Calculated properties

Calculations on (cyclopentadienyl)tris(dimethylamido)hafnium adsorbed on a full inhibitor layer of benzenethiol (bound by PhSH → C6H5* + S* + ½ H2; 1.9 per nm²), less one molecule per cell, on clean Ru(0001) (simulation cell cross-section 1.57 nm²) with r2SCAN+rVV10 (remark: not checked against measurements) yield a non-dissociative adsorption energy (negative if bound) of -2.17 eV. Calculations on a free-standing (010) slab of polar orthorhombic (Pca21) ZrO2 with 6 cation layers (P ∥ c, 2 H2O(ads) per face, 27 Å² cell) with one-shot HSE06 on r2SCAN+rVV10 orbitals and geometries (remark: not checked against measurements; sensitive to the arrangement of H; the k-mesh can miss a band edge) yield an electron affinity from the bulk CBM, averaged over both surfaces of 2.34 eV.